We ran r²SCAN+rVV10 on C11H10F2O2 (space group P-1) and found that its single-crystal elastic constant C24 is -2.1 GPa, its single-crystal elastic constant C25 is 5.2 GPa, its single-crystal elastic constant C26 is -4.8 GPa, its single-crystal elastic constant C34 is -1.6 GPa, its single-crystal elastic constant C35 is 3.0 GPa and its single-crystal elastic constant C36 is -2.7 GPa.

When Cs2ScInBr6 (space group R-3) is calculated with r²SCAN+rVV10, the single-crystal elastic constant C11 is 26.8 GPa, the single-crystal elastic constant C12 is 20.9 GPa, the single-crystal elastic constant C13 is 16.0 GPa, the single-crystal elastic constant C33 is 18.2 GPa, the single-crystal elastic constant C44 is 6.4 GPa and the single-crystal elastic constant C14 is -1.8 GPa.

When Gd3CuO6 (space group P-1) is calculated with r2SCAN, the single-crystal elastic constant C11 is 228 GPa, the single-crystal elastic constant C12 is 103 GPa, the single-crystal elastic constant C13 is 125 GPa, the single-crystal elastic constant C22 is 329 GPa, the single-crystal elastic constant C23 is 65.5 GPa and the single-crystal elastic constant C33 is 163 GPa.

When K2Zn2(SO4)3 (space group P213) is calculated with r2SCAN, the single-crystal elastic constant C11 is 108 GPa, the single-crystal elastic constant C12 is 38.3 GPa and the single-crystal elastic constant C44 is 30.0 GPa.